First-principles data

With r2SCAN meta-GGA, we obtain for 193Ir Mössbauer spectroscopy of Sr2Ca2IrO6 in C2, No. 5 a δ(Ir) relative to metallic Ir of -0.81 mm/s.

With r²SCAN+U, we obtain for SrZnNiF6 in P-31c, No. 163 a net magnetization of 0.18 T.

Calculations on CaLaCuFeO6 in Pc with HSE06 hybrid DFT yield a calculated VBM–CBM gap of 0.0 eV.

Calculations on Na2Pd3O7 in P-1, No. 2 with r2SCAN meta-GGA yield a shortest Pd–O bond length of 1.95 angstrom and a shortest Na–O bond length of 2.20 angstrom.

Calculations on Ti4Ru3Cu in Pmmm, No. 47 with r2SCAN meta-GGA yield a CIELAB lightness L* of 78, a CIELAB a* (+ red, − green) of 0.00, a CIELAB b* (+ yellow, − blue) of -3 and a C* of 3.

Calculations on Ta3MoMn8 in P3m1 with r2SCAN meta-GGA yield an electron occupation of the 5d subshell per tantalum atom of 4.1, a DOS-weighted average of E − E_F over occupied Ta 5d states of -2.25 eV, an electron occupation of the 4d subshell per molybdenum atom of 5.4, a DOS-weighted average of E − E_F over occupied Mo 4d states of -2.14 eV, an electron occupation of the 3d subshell per manganese atom of 5.7 and a DOS-weighted average of E − E_F over occupied Mn 3d states of -2.88 eV.

Calculations on La2MgWO6 in P-1 with r²SCAN+U yield an average spin moment per W atom including induced moments of 2 μB.

Calculations on MgMn2Pd9 in P4/mmm with r2SCAN meta-GGA yield a stiffness matrix element C11 of 191 GPa, a stiffness matrix element C12 of 138 GPa, a stiffness matrix element C13 of 135 GPa, a stiffness matrix element C33 of 190 GPa, a stiffness matrix element C44 of 77.4 GPa and a stiffness matrix element C66 of 77.8 GPa.

With r²SCAN+rVV10, we obtain for SnTe2 in Pbca, No. 61 an electron occupation of the 5s subshell per tin atom of 1.9, a DOS-weighted average of E − E_F over occupied Sn 5s states of -6.71 eV, an electron occupation of the 5p subshell per tin atom of 2.0, an electron occupation of the 5s subshell per tellurium atom of 1.8, a DOS-weighted average of E − E_F over occupied Te 5s states of -12.15 eV and an electron occupation of the 5p subshell per tellurium atom of 4.2.

Calculations on Nd4Re2O11 in P4_2/n, No. 86 with r2SCAN meta-GGA yield an energy separation ΔE to the next valence band of 0.00 eV.

With r²SCAN+rVV10, we obtain for Bi2MnSe4 in Fd-3m, No. 227 a cell volume per atom of 29 Å^3/atom.

Calculations on EuCuAs in P6_3/mmc, No. 194 with r2SCAN meta-GGA yield a 450 nm reflectance of 46 %, a 550 nm reflectance of 44 %, a 633 nm reflectance of 41 % and a 650 nm reflectance of 41 %.

Calculations on Na3LiU2Te6 in C2/m, No. 12 with r²SCAN+rVV10 yield a shortest U–Te bond length of 3.05 angstrom, a shortest Li–Te bond length of 3.10 angstrom and a shortest Na–Te bond length of 3.17 angstrom.

With r2SCAN meta-GGA, we obtain for LaMg2Ru in Cmcm, No. 63 a Mg NQCC (absolute value) of 4.91 MHz, a highest nuclear quadrupole resonance frequency of magnesium of 1.47 MHz, an electric field gradient V_zz at Ru of 11.3 ×10²¹ V/m², a quadrupole asymmetry parameter for ruthenium of 0.08, a Ru NQCC (absolute value) of 126 MHz and a highest nuclear quadrupole resonance frequency of ruthenium of 37.7 MHz.

With r²SCAN+rVV10, we obtain for C16H18Cu3N2O18P4 in P-1, No. 2 a shortest Cu–O bond length of 1.91 angstrom.

With r2SCAN meta-GGA, we obtain for Co3Ni2Pd in C2/m, No. 12 a net spin moment of 1.2 μB/atom.

Calculations on La2Au4InAl3 in P-4m2, No. 115 with r2SCAN meta-GGA yield an In NQCC (absolute value) of 76.9 MHz and a highest nuclear quadrupole resonance frequency of indium of 12.8 MHz.

With r²SCAN+rVV10, we obtain for LiRaP in Pnma, No. 62 a calculated min. direct gap of 1.50 eV and a bandgap calculated with spin–orbit coupling (SOC) of 1.18 eV.

With r2SCAN meta-GGA, we obtain for NiAgZn2 in P4/mmm, No. 123 an average QTAIM charge of Ni of -0.28 e, an average QTAIM charge of Ag of -0.21 e and an average QTAIM charge of Zn of 0.24 e.

With r2SCAN meta-GGA, we obtain for Ba2Pt6GaAs in R-3m, No. 166 an interband ε_2 averaged over 800–2500 nm of 28.

With r²SCAN+rVV10, we obtain for CaSn5Te6 in C2/m a stiffness matrix element C11 of 82.4 GPa, a stiffness matrix element C12 of 20.0 GPa, a stiffness matrix element C13 of 34.9 GPa, a stiffness matrix element C22 of 82.1 GPa, a stiffness matrix element C23 of 35.2 GPa and a stiffness matrix element C33 of 67.4 GPa.

Calculations on Ta4Ni3Te16 in C2/m with r²SCAN+rVV10 yield an electronic density of states at the Fermi level N(E_F) of 0.22 per eV per atom.

Calculations on T2-MgAl2C2 with r²SCAN shifted to the HSE06 gap yield a refractive index at 589 nm (E ⊥ c) of 2.68 and a n (E ∥ c, λ = 589 nm) of 2.93.

With r2SCAN meta-GGA, we obtain for Hf6RhTe2 in P-62m, No. 189 a ρλ along the worst axis of 80.1 ×10⁻¹⁶ Ω m².